Calculated properties

Task: estimate the N12 result for Cu4Al [I4/m].
Answer: density of states within about 0.2 eV of the Fermi level 0.288 states/eV per atom

Task: estimate the DFT (r2SCAN) result for a Mo_Ga center in wurtzite GaAs [P6_3mc] (on 1 of 18 sublattice sites).
Answer: substitution energy 2.83 eV